Calculated properties

Task: estimate the HSEsol result for tetragonal GaCuSrSi<sub>2</sub> in I-4m2, No. 119.
Answer: theoretical band-gap energy 0.0 eV

Task: estimate the GAM result for a (010)-oriented surface of monoclinic Mg<sub>6</sub>SSe<sub>5</sub> in C2/m, No. 12 (17.2 Å film).
Answer: E<sub>surf</sub> 0.5 J m-2